DFT results

the aqueous cleavage of the Si-O bond of Si(CH3)2-O in the ring Si(CH3)2O(SiH2O)3 (a cluster model of a low-k organosilicate) by OH⁻, 3 further explicit waters, etchant at 1 mol/L, associative path by ωB97M-V/C-PCM//B3LYP-D4 (remark: this method missed its lab check; the change with temperature is unreliable) → decadic logarithm of the Eyring–Polanyi rate per bond in s⁻¹ at 80 °C with etchant at 1 mol dm⁻³ 1.5